We ran a learned potential, on a structure that the potential relaxed and DFT didn't on MoGaSi2P5 (P3m1) and found that its MLIP-relaxed volume (no DFT relaxation) is 18.70 Å³ per atom, its ΔEf with both energy and relaxation from an ML potential instead of DFT is -0.281 eV atom⁻¹ and its energy relative to competing phases from a machine-learning potential, on a geometry optimized with the potential but not with DFT is 98 meV atom⁻¹.
We ran a learned potential, on a structure that the potential relaxed and DFT didn't on KHgSnF6 (P-1) and found that its MLIP-relaxed volume (no DFT relaxation) is 16.34 Å³ per atom, its ΔEf with both energy and relaxation from an ML potential instead of DFT is -2.497 eV atom⁻¹ and its energy relative to competing phases from a machine-learning potential, on a geometry optimized with the potential but not with DFT is 22 meV atom⁻¹.
We ran a learned potential, on a structure that the potential relaxed and DFT didn't on CsCu3S3 (P6322) and found that its MLIP-relaxed volume (no DFT relaxation) is 31.13 Å³ per atom, its ΔEf with both energy and relaxation from an ML potential instead of DFT is -0.378 eV atom⁻¹ and its energy relative to competing phases from a machine-learning potential, on a geometry optimized with the potential but not with DFT is 189 meV atom⁻¹.
When Mg2Zn (I4/mmm) is calculated with a learned potential, on a structure that the potential relaxed and DFT didn't, the MLIP-relaxed volume (no DFT relaxation) is 19.37 Å³ per atom, the ΔEf with both energy and relaxation from an ML potential instead of DFT is -0.033 eV atom⁻¹ and the energy relative to competing phases from a machine-learning potential, on a geometry optimized with the potential but not with DFT is 31 meV atom⁻¹.
We ran a learned potential, on a structure that the potential relaxed and DFT didn't on NaLiPtIn (F-43m) and found that its MLIP-relaxed volume (no DFT relaxation) is 17.45 Å³ per atom, its ΔEf with both energy and relaxation from an ML potential instead of DFT is -0.333 eV atom⁻¹ and its energy relative to competing phases from a machine-learning potential, on a geometry optimized with the potential but not with DFT is 114 meV atom⁻¹.
When NaCuP (P-6m2) is calculated with a learned potential, on a structure that the potential relaxed and DFT didn't, the MLIP-relaxed volume (no DFT relaxation) is 18.41 Å³ per atom, the ΔEf with both energy and relaxation from an ML potential instead of DFT is -0.211 eV atom⁻¹ and the energy relative to competing phases from a machine-learning potential, on a geometry optimized with the potential but not with DFT is 151 meV atom⁻¹.
We ran a learned potential, on a structure that the potential relaxed and DFT didn't on SrLa5In2 (P4/mmm) and found that its MLIP-relaxed volume (no DFT relaxation) is 32.96 Å³ per atom, its ΔEf with both energy and relaxation from an ML potential instead of DFT is -0.275 eV atom⁻¹ and its energy relative to competing phases from a machine-learning potential, on a geometry optimized with the potential but not with DFT is 58 meV atom⁻¹.
We ran a learned potential, on a structure that the potential relaxed and DFT didn't on BaAlSi3 (P63/mmc) and found that its MLIP-relaxed volume (no DFT relaxation) is 21.80 Å³ per atom, its ΔEf with both energy and relaxation from an ML potential instead of DFT is -0.057 eV atom⁻¹ and its energy relative to competing phases from a machine-learning potential, on a geometry optimized with the potential but not with DFT is 255 meV atom⁻¹.
When Sc3BeAl3Ge2 (P-62m) is calculated with a learned potential, on a structure that the potential relaxed and DFT didn't, the MLIP-relaxed volume (no DFT relaxation) is 16.71 Å³ per atom, the ΔEf with both energy and relaxation from an ML potential instead of DFT is -0.586 eV atom⁻¹ and the energy relative to competing phases from a machine-learning potential, on a geometry optimized with the potential but not with DFT is 17 meV atom⁻¹.
We ran a learned potential, on a structure that the potential relaxed and DFT didn't on Y2SnTe5Se2 (Cmcm) and found that its MLIP-relaxed volume (no DFT relaxation) is 27.52 Å³ per atom, its ΔEf with both energy and relaxation from an ML potential instead of DFT is -1.049 eV atom⁻¹ and its energy relative to competing phases from a machine-learning potential, on a geometry optimized with the potential but not with DFT is 35 meV atom⁻¹.
When CaSiS3 (Cmce) is calculated with a learned potential, on a structure that the potential relaxed and DFT didn't, the MLIP-relaxed volume (no DFT relaxation) is 23.14 Å³ per atom, the ΔEf with both energy and relaxation from an ML potential instead of DFT is -1.459 eV atom⁻¹ and the energy relative to competing phases from a machine-learning potential, on a geometry optimized with the potential but not with DFT is 30 meV atom⁻¹.
When BaF6 (I41/amd) is calculated with a learned potential, on a structure that the potential relaxed and DFT didn't, the MLIP-relaxed volume (no DFT relaxation) is 16.94 Å³ per atom, the ΔEf with both energy and relaxation from an ML potential instead of DFT is -1.561 eV atom⁻¹ and the energy relative to competing phases from a machine-learning potential, on a geometry optimized with the potential but not with DFT is 263 meV atom⁻¹.